First-principles data

We ran r2SCAN meta-GGA on an O atom (bonded to 2 In and 2 Zn; 3.21 Å from the defect) at an O vacancy holding one H (charge +1; as H on metal; the missing O was bonded to 4 Zn; nearest metals Zn at 1.7 Å, Zn at 2.0 Å, Zn at 2.4 Å, Zn at 2.6 Å and Zn at 3.4 Å) in a-In-Zn-O (cation ratio In:Zn = 1:3) (remark: such values missed their lab check; a learned potential made the glass; includes a lasting rearrangement of the glass) and found that its quadrupole coupling C_Q of ¹⁷O is 1.97 MHz and its field-gradient asymmetry η is 0.62.
When a Zn atom (bonded to 4 O at 1.95 to 2.01 Å) in amorphous In-Ga-Zn oxide (In:Ga:Zn = 1:3:6) (defect-free, quenched sample 1) is calculated with LAK on r²SCAN geometries (remark: such values missed their lab check; a learned potential made the glass), the quadrupole coupling C_Q of ⁶⁷Zn is 15.2 MHz.
When an interstitial Mo atom in hawleyite (cadmium sulfide) (under the most favourable growth conditions for the dopant, Δμ_Mo = 0 eV relative to the elemental phase) is calculated with r²SCAN with HSE06 band edges (remark: a lower state may be missing; the defect may not keep this charge in a larger cell; an unsure finite-size correction; not checked against measurements), the formation energy with Fermi level at valence band top (charge +5) is 0.21 eV.
When the process PHF(g) + e⁻ → PF(g) + H⁺(g) + 2e⁻ is calculated with PBE0-D3(BJ)//ωB97X-D3(BJ) (remark: not checked against measurements), the thermochemical threshold energy at 0 K is 16.64 eV.
We ran DLPNO-CCSD(T)/CBS//B3LYP-D4 plus ωB97M-V/SMD solvation with no outer waters and a literature proton hydration energy on the aqueous equilibrium [Ga(C6H4O2)(H2O)4]⁺ ⇌ [Ga(C6H4O2)(OH)(H2O)3] + H⁺ (ligand, in any protonation state: catecholate) (remark: the same calculation in ωB97M-V/SMD missed its lab check; the method's mean absolute error on like measurements is 4.4 log units) and found that its pKa at 25 °C is 1.9.
We ran HSE06 (relaxed in HSE06) on self-trapped holes (a peroxide at charge +2) in amorphous InGaZnO4 (cooled at 270 K/ps) (on atoms within a few Å of an O site at the top of the valence band, originally bonded to Zn at 1.84 Å, Ga at 1.89 Å, Zn at 1.92 Å) (remark: a learned potential made the glass; not checked against measurements, and a related check on crystals missed; one site in one model) and found that its transition level below conduction band (+2/0) is 1.67 eV, its transition level below conduction band (+2/+1) is 1.63 eV, its transition level below conduction band (+1/0) is 1.72 eV, its transition level above valence band (+2/0) is 0.87 eV, its transition level above valence band (+2/+1) is 0.92 eV and its transition level above valence band (+1/0) is 0.83 eV.
When a complex of Mg incorporated on the Ga sublattice and a N vacancy defect in GaN (gallium nitride) (charge +1, spin 1/2, about Cs symmetry, nucleus: Ga with 3 N at 1.89 to 1.90 Å, with the most spin, mean of 2 alike) is calculated with DD-PBE0 on HSE06 geometries (remark: this charge is never the stable one), the quadrupole coupling eQVzz/h of ⁶⁹Ga is 78.9 MHz and the net spin on the atom (in its Voronoi cell) is 0.177 electrons.
When Si3Ge (P-4m2) with Al on 12.5% of the Ge sites (1.5×10²¹ cm⁻³) (ordered alloy, periodic array of neutral dopants, at the undoped r2SCAN lattice, no spin-orbit coupling) is calculated with TASK on r²SCAN geometries (remark: not checked against measurements), the Fermi level below the valence band edge is 0.439 eV and the Fermi level below the conduction band edge is 1.142 eV.
When a surface Mo atom (bonded to 10 Mo, and to N of the adsorbate; 0.1 Å above the adsorbate-free surface's top heavy atom; one of 2 alike) beside intact adsorbed SiMe2(NMe2)2 on bare Mo(110) (coverage 0.89 per nm²) is calculated with r²SCAN+rVV10 (remark: at best metastable, as a reacted form is lower), the shortest bond length Mo-Mo is 2.71 Å, the longest bond length Mo-Mo is 3.19 Å and the bond length Mo-N (to the adsorbate) is 2.39 Å.
When Cl on C's site next to a vacancy of C in 4H-SiC (P63mc) (in its lowest form at each charge) is calculated with r2SCAN meta-GGA (remark: not checked against measurements), the lowest principal value of the elastic dipole (positive if it expands the crystal) (charge +3, Fermi level at the valence band top) is 4.9 eV, the middle principal value of the elastic dipole (positive if it expands the crystal) (charge +3, Fermi level at the valence band top) is 12.9 eV and the highest principal value of the elastic dipole (positive if it expands the crystal) (charge +3, Fermi level at the valence band top) is 23.1 eV.
We ran r2SCAN meta-GGA on Si incorporated on the C sublattice in TiC (titanium carbide) (Fm-3m) (remark: not checked against measurements) and found that its solution energy (against bulk Si and diamond) is 3.59 eV.
We ran r2SCAN meta-GGA on S on O's site in monoclinic HfO2 (P21/c) (on the O site with 3 Hf neighbours at a mean 2.08 Å, net spin 0 μB at charge +2 and 1 μB at charge +1) (remark: it has rearranged away from the named sites; one charge is never the lowest (negative U); such values missed their lab check) and found that its emission width at 0 K (electron capture at charge +2) is 0.57 eV.